First-principles data

crystal  symmetry  case  theory  result
Sc3RuGa3Ge2  P-62m  -  HSE06 hybrid DFT  density of electronic states g(E) within roughly 0.2 eV on either side of the Fermi level 0.189 states/eV per atom
NbZn  P4/mmm  -  r2SCAN+SOC  density of electronic states g(E) within roughly 0.2 eV on either side of the Fermi level 0.430 states/eV per atom; Fermi-surface average of v_F 6.370 10⁵ m/s; Drude plasma energy ħω_p averaged over directions 5.765 eV; Drude plasma frequency for light polarized in the basal plane 6.634 eV; intraband plasma frequency ω_p (E ∥ c) 3.415 eV; direction-averaged resistivity scaling figure of merit (ρ_0λ) 10.40 10⁻¹⁶ Ω m²
V4ZnC2P  P-6m2  -  r2SCAN+D3(BJ)-ATM  density of electronic states g(E) within roughly 0.2 eV on either side of the Fermi level 0.439 states/eV per atom
HfSeTe  P3m1  -  LDA (VWN)  density of electronic states g(E) within roughly 0.2 eV on either side of the Fermi level 0.204 states/eV per atom; Fermi-surface average of v_F 3.501 10⁵ m/s
YNiAuZn  R3m  under biaxial strain of +2.25% in the (0001) plane  r2SCAN+SOC  density of electronic states g(E) within roughly 0.2 eV on either side of the Fermi level 0.539 states/eV per atom; Fermi-surface average of v_F 5.372 10⁵ m/s; E_strained − E_unstrained 9.017 meV atom⁻¹; direction-averaged in-plane stress σ_ip (positive for tension) 3.456 GPa
Mo4W5  P-3m1  -  r2SCAN meta-GGA  density of electronic states g(E) within roughly 0.2 eV on either side of the Fermi level 0.481 states/eV per atom
Hf2AuB2  Cmmm  -  MS0  density of electronic states g(E) within roughly 0.2 eV on either side of the Fermi level 0.386 states/eV per atom
Hf2TaCN2  I4/mmm  -  r2SCAN meta-GGA  density of electronic states g(E) within roughly 0.2 eV on either side of the Fermi level 0.255 states/eV per atom; Drude plasma energy ħω_p averaged over directions 7.272 eV; Drude plasma frequency for light polarized in the basal plane 8.538 eV; intraband plasma frequency ω_p (E ∥ c) 3.585 eV; direction-averaged resistivity scaling figure of merit (ρ_0λ) 9.130 10⁻¹⁶ Ω m²; in-plane ρλ product 6.828 10⁻¹⁶ Ω m²
Pd5GaP  P4/mmm  -  HSE06 hybrid DFT  density of electronic states g(E) within roughly 0.2 eV on either side of the Fermi level 0.117 states/eV per atom
La2PtSe  R-3m  -  HISS  density of electronic states g(E) within roughly 0.2 eV on either side of the Fermi level 0.484 states/eV per atom; Fermi-surface average of v_F 2.830 10⁵ m/s
Pt3Au2  P-3m1  -  DFT-LDA  density of electronic states g(E) within roughly 0.2 eV on either side of the Fermi level 0.992 states/eV per atom
MgLaNi2P2  P-3m1  -  HSEsol  density of electronic states g(E) within roughly 0.2 eV on either side of the Fermi level 0.325 states/eV per atom